Simulation summary

According to ωB97M-V//ωB97X-D3(BJ), gaseous XeF (name: xenon monofluoride) has a F 2p character of the added electron's orbital in the dissociated anion of 92 %, a Xe 5p character of the added electron's orbital in the dissociated anion of 6 % and an rms radius of the added electron's orbital after fragmentation of the anion of 1.2 Å.
According to ωB97M-V//ωB97X-D3(BJ), gaseous CH2FCF2 (name: 1,1,2-trifluoroethyl radical) has a F 2p character of the added electron's orbital in the dissociated anion of 83 %, a C 2p character of the added electron's orbital in the dissociated anion of 12 % and an rms radius of the added electron's orbital after fragmentation of the anion of 1.3 Å.